{"formula": "olivine-type Mg2GeS4", "case": "Al_{Ge}", "xc": "the study of a defect (r2SCAN, against HSE06's band edges, with one trapped carrier's self-interaction removed)", "mid-gap defect formation energy in the most favourable chemical-potential limit [eV]": 0.07, "defect formation energy at mid-gap on the lowest-energy site under the most favorable growth conditions [eV]": 0.07}
{"formula": "InAl2P3", "sg": "#9", "case": "Fe_{i}", "xc": "the study of a defect (r2SCAN, against HSE06's band edges)", "mid-gap defect formation energy in the most favourable chemical-potential limit [eV]": 2.11, "formation energy of the interstitial with the Fermi level at midgap, referenced to the pure element [eV]": 1.96}
{"formula": "BeSiAsP", "sg": "Cc", "case": "Ti on Si's site", "xc": "the study of a defect (r2SCAN, against HSE06's band edges)", "mid-gap defect formation energy in the most favourable chemical-potential limit [eV]": 1.86}
{"formula": "Ag2HgGeTe2S2", "sg": "C2", "case": "interstitial H", "xc": "the study of a defect (r2SCAN+rVV10, against HSE06's band edges)", "mid-gap defect formation energy in the most favourable chemical-potential limit [eV]": 1.04}
{"formula": "Ca3MoO6", "sg": "#148", "case": "Ag_{i}", "xc": "the study of a defect (r2SCAN, against HSE06's band edges)", "mid-gap defect formation energy in the most favourable chemical-potential limit [eV]": 2.25, "E_f(Ag_i) at E_F = E_VBM + E_g/2 with μ_Ag at its elemental value [eV]": 2.25}
{"formula": "NaNbS2", "sg": "#194", "case": "H_{i}", "xc": "the study of a defect (r2SCAN+rVV10, against HSE06's band edges)", "mid-gap defect formation energy in the most favourable chemical-potential limit [eV]": 1.56}
{"formula": "AgCu2SbSe4", "sg": "#121", "case": "Zn_{i}", "xc": "the study of a defect (r2SCAN, against HSE06's band edges)", "mid-gap defect formation energy in the most favourable chemical-potential limit [eV]": 1.73, "formation energy of the interstitial with the Fermi level at midgap, referenced to the pure element [eV]": 0.29}
{"formula": "luzonite-type In0.75Ga0.25As", "sg": "#215", "case": "C_{i}", "xc": "the study of a defect (r2SCAN+rVV10, against HSE06's band edges)", "mid-gap defect formation energy in the most favourable chemical-potential limit [eV]": 4.39, "formation energy of the interstitial with the Fermi level at midgap, referenced to the pure element [eV]": 4.39}
{"formula": "Cu2HgSiTeS3", "sg": "#8", "case": "Zn_{i}", "xc": "the study of a defect (r2SCAN, against HSE06's band edges)", "mid-gap defect formation energy in the most favourable chemical-potential limit [eV]": 1.94, "formation energy of the interstitial with the Fermi level at midgap, referenced to the pure element [eV]": 0.84}
{"formula": "BeCdSi2As4", "sg": "I-4", "case": "Rh on Si's site", "xc": "the study of a defect (r2SCAN, against HSE06's band edges)", "mid-gap defect formation energy in the most favourable chemical-potential limit [eV]": 1.98}
{"formula": "antifluorite rubidium monoxide", "sg": "#225", "case": "V_{O}", "xc": "the study of a defect (r2SCAN, against HSE06's band edges)", "mid-gap defect formation energy in the most favourable chemical-potential limit [eV]": 0.88}
{"formula": "δ′-strontium metasilicate", "sg": "#14", "case": "C_{i}", "xc": "the study of a defect (r2SCAN, against HSE06's band edges)", "mid-gap defect formation energy in the most favourable chemical-potential limit [eV]": 5.18, "formation energy of the interstitial with the Fermi level at midgap, referenced to the pure element [eV]": 5.18}